Calculations on the reaction MoF6 → MoF5* + F* at a full inhibitor layer of 3-hexyne (bound by hexyne → C6H9* + ½ H2; 3.4 per nm²) on clean (110) surface of tungsten (surface cell area 1.48 nm², p = 10 Pa) with transition-state theory on rev-vdW-DF2//r²SCAN+rVV10 (remark: not checked against measurements; each molecule is taken to wait as the bound ion; from a constrained structure, not a true saddle; its electronic state is in doubt; the adsorbed precursor is ionized, so this holds only at about one per cell; with estimated vibrations) yield an Arrhenius activation energy of the surface reaction starting from the adsorbed state at 400 °C of 0.73 eV, a log10 of the rate constant from the adsorbed state in s⁻¹ at 400 °C of 6.5 and a log10 of the forward turnover frequency in s⁻¹ at 400 °C, neglecting the reverse reaction of 2.4.

Calculations on the reaction O-H* + Ru(acac)3 → O-Ru(acac)2* + Hacac (Ru(acac)3 = tris(acetylacetonato)ruthenium) at a full inhibitor layer of (dimethylamino)trimethylsilane (bound by SiMe3(NMe2) + H* → SiC3H9* + C2H7N; 2.8 per nm²) on amorphous SiO2 with 4.1 OH per nm² (1.45 nm² cell, gas at 10 Pa) with transition-state theory on HSE06-D3(BJ)//r²SCAN+rVV10 (remark: not checked against measurements; crowded by its periodic images; from a constrained structure, not a true saddle; one patch of a glass that a learned potential made; the slab has a lower form; with estimated vibrations) yield an Arrhenius activation energy of the surface reaction starting from the adsorbed state at 250 °C of 4.03 eV and a log10 of the rate constant from the adsorbed state in s⁻¹ at 250 °C of -28.4.

With transition-state theory on r²SCAN+rVV10, we obtain for the reaction N-H* + Ru(tmm)(CO)3 → N-Ru(CO)3(tmm·H)* (Ru(tmm)(CO)3 = tricarbonyl(trimethylenemethane)ruthenium) on amorphous Si3N4 with 4.3 NH2 and 4.3 NH per nm² (1.16 nm² cell, gas at 10 Pa) (remark: this method missed its lab check on sticking probabilities; its edge-sharing tetrahedra may be unusually reactive; one patch of a glass that a learned potential made; the adsorbed and transition states count from slightly different forms of the surface; the reference surface relaxed to a lower form; the saddle may be that of another motion; the slab has a lower form; with estimated vibrations) an Arrhenius activation energy of the surface reaction starting from the adsorbed state at 250 °C of 1.03 eV, a log10(A / s⁻¹) for the reaction from the adsorbed state at 250 °C of 12.7, a log10 of the rate constant from the adsorbed state in s⁻¹ at 250 °C of 2.8 and a log10 of the forward turnover frequency in s⁻¹ at 250 °C, neglecting the reverse reaction of -4.6.

With transition-state theory on r²SCAN+rVV10, we obtain for the reaction HfCp(NMe2)3 → C11H22HfN3* + H* (by C-H scission; HfCp(NMe2)3 = (cyclopentadienyl)tris(dimethylamido)hafnium) at a full inhibitor layer of isopropanol (bound by iPrOH → C3H7O* + ½ H2; 3.8 per nm²), less one molecule per cell, on clean (0001) surface of ruthenium (surface cell area 1.57 nm², p = 10 Pa) (remark: not checked against measurements; an unconfirmed saddle; the inhibitors move aside, over an unknown barrier; with estimated vibrations) an Arrhenius activation energy of the surface reaction starting from the adsorbed state at 250 °C of 0.60 eV, a log10(A / s⁻¹) for the reaction from the adsorbed state at 250 °C of 13.1, a log10 of the rate constant from the adsorbed state in s⁻¹ at 250 °C of 7.3, a log10 of the rate constant of the reverse reaction in s⁻¹ at 250 °C of 5.5 and a log10 of the reaction probability per surface collision at 250 °C of -1.4.

Calculations on the reaction O-H* + HfCp(NMe2)3 → O-Hf(C5H5)(NMe2)2* + HNMe2 (HfCp(NMe2)3 = (cyclopentadienyl)tris(dimethylamido)hafnium) at a full inhibitor layer of ethanol (bound by EtOH + OH* → C2H5O* + H2O; 5.9 per nm²), less one molecule per cell, on OH-terminated amorphous HfO₂ (6.7 OH nm⁻²) (surface cell area 1.19 nm², p = 10 Pa) with transition-state theory on HSE06-D3(BJ)//r²SCAN+rVV10 (remark: not checked against measurements; one patch of a glass that a learned potential made; with estimated vibrations) yield an Arrhenius activation energy of the surface reaction starting from the adsorbed state at 250 °C of 2.18 eV, a log10 of the rate constant from the adsorbed state in s⁻¹ at 250 °C of -12.9 and a log10 of the reaction probability per surface collision at 250 °C of -25.2.

With transition-state theory on rev-vdW-DF2//r²SCAN+rVV10, we obtain for the reaction Ru(PhEt)(Et-chd) → Ru(PhEt)* + Et-chd* (Ru(PhEt)(Et-chd) = (1-ethyl-1,4-cyclohexadiene)(ethylbenzene)ruthenium) at a full inhibitor layer of aniline (bound by aniline → C6H6N* + ½ H2; 4.5 per nm²) on bare TiN(100) (1.78 nm² cell, gas at 10 Pa) (remark: not checked against measurements; a structure isn't fully relaxed; a surface atom is drawn up, over an unknown barrier; from a constrained structure, not a true saddle; its electronic state is in doubt; with estimated vibrations) an Arrhenius activation energy of the surface reaction starting from the adsorbed state at 250 °C of 6.22 eV, a log10 of the rate constant from the adsorbed state in s⁻¹ at 250 °C of -46.0 and a log10 of the reaction probability per surface collision at 250 °C of -61.1.

With transition-state theory on rev-vdW-DF2//r²SCAN+rVV10, we obtain for the reaction OH* + CF3C2H4SH → C3H4F3S* + H2O on OH-terminated amorphous Al₂O₃ (7.2 OH nm⁻²) (surface cell area 1.11 nm², p = 10 Pa) (remark: this method missed its lab check on sticking probabilities; a lower path may exist; one patch of a glass that a learned potential made; the slab has a lower form) an Arrhenius activation energy of the surface reaction starting from the adsorbed state at 250 °C of 0.91 eV, a log10 of the rate constant from the adsorbed state in s⁻¹ at 250 °C of 3.3, a log10 of the rate constant of the reverse reaction in s⁻¹ at 250 °C of 4.0 and a log10 of the reaction probability per surface collision at 250 °C of -7.7.

With transition-state theory on r²SCAN+rVV10, we obtain for the reaction Mo(PhEt)2 → C16H19Mo* + H* (by C-H scission; Mo(PhEt)2 = bis(ethylbenzene)molybdenum) at a full inhibitor layer of pyridine (bound by pyridine → C5H4N* + ½ H2; 4.6 per nm²) on clean (110) surface of molybdenum (surface cell area 1.54 nm², p = 10 Pa) (remark: not checked against measurements; with estimated vibrations) an Arrhenius activation energy of the surface reaction starting from the adsorbed state at 250 °C of 1.68 eV, a log10(A / s⁻¹) for the reaction from the adsorbed state at 250 °C of 12.5, a log10 of the rate constant from the adsorbed state in s⁻¹ at 250 °C of -3.7 and a log10 of the rate constant of the reverse reaction in s⁻¹ at 250 °C of 7.5.